Within PET-OMat-S (machine-learned potential), LaAgOS (P3m1, No. 156) (-1.6% biaxial strain in the (0001) plane) is found to have a lowest optical phonon at the zone centre (negative if imaginary) of 31.79 cm⁻¹.

Sc2InN3 (Immm, No. 71) (+4.5% shear strain between [100] and [010]) was studied in DFT-PBEsol, where its lowest optical phonon at the zone centre (negative if imaginary) equals 132.8 cm⁻¹.

Ga6NP5 (C222) was studied in SevenNet-0 (machine-learned potential), where its lowest optical phonon at the zone centre (negative if imaginary) equals 83.23 cm⁻¹.

Within optB88-vdW, Ba2HfO4 (I4/mmm) (at 12 GPa) is found to have a lowest optical phonon at the zone centre (negative if imaginary) of 109.8 cm⁻¹.

TaVS5 (Pm, No. 6) was studied in PET-MAD-S 1.6 (machine-learned potential), where its lowest optical phonon at the zone centre (negative if imaginary) equals 31.73 cm⁻¹.

In4GaAs5 (R3m, No. 160) was studied in PET-MAD-S 1.6 (machine-learned potential), where its lowest optical phonon at the zone centre (negative if imaginary) equals 32.23 cm⁻¹.

Pb2YNbO6 (Fm-3m) was studied in DFT (LDA), where its lowest optical phonon at the zone centre (negative if imaginary) equals -205.3 cm⁻¹.

Within SevenNet-l3i5 (machine-learned potential), GeSb2Se2Te2 (R-3m, No. 166) is found to have a lowest optical phonon at the zone centre (negative if imaginary) of -60.06 cm⁻¹.

NaAuTe (P63/mmc, No. 194) (+1% uniaxial strain along [0001]) was studied in DFT-PBE, where its lowest optical phonon at the zone centre (negative if imaginary) equals 14.37 cm⁻¹.

CdZnS2 (P3m1, No. 156) (+0.75% uniaxial strain along [1-100]) was studied in DFT-PBE, where its lowest optical phonon at the zone centre (negative if imaginary) equals 53.08 cm⁻¹.

2H-Au was studied in EAM (force field), where its lowest optical phonon at the zone centre (negative if imaginary) equals 49.36 cm⁻¹.

CuPt-ordered InGaP2 (R3m) was studied in PET-MAD-S 1.6 (machine-learned potential), where its lowest optical phonon at the zone centre (negative if imaginary) equals 65.77 cm⁻¹.

ScInO3 (P63/mmc, No. 194) was studied in MACE-MPA-0 (machine-learned potential), where its lowest optical phonon at the zone centre (negative if imaginary) equals 67.31 cm⁻¹.

MnGa2O4 (Fd-3m, No. 227) was studied in MACE-MPA-0 (machine-learned potential), where its lowest optical phonon at the zone centre (negative if imaginary) equals 119.4 cm⁻¹.

Within Stillinger-Weber (force field), a sheet of MoSe2 (-0.5% uniaxial strain along a shortest lattice vector) is found to have a lowest optical phonon at the zone centre (negative if imaginary) of 166.6 cm⁻¹.

BeCdNCl (P3m1, No. 156) (at 20 GPa) was studied in DFT-PBEsol, where its lowest optical phonon at the zone centre (negative if imaginary) equals 64.90 cm⁻¹.

Within DFT-PBE, CuPt-ordered In2PAs is found to have a lowest optical phonon at the zone centre (negative if imaginary) of 47.33 cm⁻¹.

HfGeN2 (P4/mmm, No. 123) was studied in revPBE, where its lowest optical phonon at the zone centre (negative if imaginary) equals -103.3 cm⁻¹.

half-Heusler MgPtSb was studied in DFT-PBEsol, where its lowest optical phonon at the zone centre (negative if imaginary) equals 137.7 cm⁻¹.

SbFeNi2O6 (R3, No. 146) was studied in PET-OMat-S (machine-learned potential), where its lowest optical phonon at the zone centre (negative if imaginary) equals 156.3 cm⁻¹.

CuAu-type MgIn (-1% biaxial strain in the (110) plane) was studied in PET-OMat-S (machine-learned potential) (remark: doubtful: it relaxed to a cell whose proportions differ from the given one's by over 8%), where its lowest optical phonon at the zone centre (negative if imaginary) equals 139.1 cm⁻¹.

Within MACE-MPA-0 (machine-learned potential), B2NAs (P-4m2, No. 115) (on the lattice of B2NP) (remark: doubtful: it relaxed to a cell whose proportions differ from the given one's by over 8%) is found to have a lowest optical phonon at the zone centre (negative if imaginary) of 301.5 cm⁻¹.

Within MACE-MPA-0 (machine-learned potential), Ba2NbSnO6 (P4/mmm, No. 123) is found to have a lowest optical phonon at the zone centre (negative if imaginary) of 72.44 cm⁻¹.

fluorite-type LuH2 (Fm-3m, No. 225) (+0.75% biaxial strain in the (110) plane) was studied in PET-OMAD-S (machine-learned potential), where its lowest optical phonon at the zone centre (negative if imaginary) equals 1000 cm⁻¹.

Within DFT-PBEsol, Ag4BN2Cl (P4/mmm, No. 123) is found to have a lowest optical phonon at the zone centre (negative if imaginary) of 37.02 cm⁻¹.

TiRu2Al (P4/mmm, No. 123) (+3% uniaxial strain along [001], other dimensions held) was studied in DFT-PBE, where its lowest optical phonon at the zone centre (negative if imaginary) equals 144.0 cm⁻¹.

Within DFT (r2SCAN), ZnAl2 (P-3m1) (remark: doubtful: the k-mesh, or the interpolation on it, may be too coarse) is found to have a lowest optical phonon at the zone centre (negative if imaginary) of 97.81 cm⁻¹.

Co2NiSi6 (P-3m1) (-3.6% biaxial strain in the (0001) plane) was studied in SevenNet-0 (machine-learned potential), where its lowest optical phonon at the zone centre (negative if imaginary) equals 86.58 cm⁻¹.

IrIn (Pm-3m, No. 221) (+3% biaxial strain in the (001) plane) was studied in PET-OMat-S (machine-learned potential), where its lowest optical phonon at the zone centre (negative if imaginary) equals 137.6 cm⁻¹.

A freestanding sheet of GeSSe (-1.2% uniaxial strain in its plane, at right angles to a shortest lattice vector) was studied in DFT (LDA), where its lowest optical phonon at the zone centre (negative if imaginary) equals 124.3 cm⁻¹.

Within PET-OMat-S+D3(BJ) (machine-learned potential), CdCl2-type NiCl2 (R-3m) (-2% biaxial strain in the (0001) plane) is found to have a lowest optical phonon at the zone centre (negative if imaginary) of 174.3 cm⁻¹.

α-Bi2Se3 (at 1.5 GPa) was studied in GFN1-xTB (tight binding), where its lowest optical phonon at the zone centre (negative if imaginary) equals 47.57 cm⁻¹.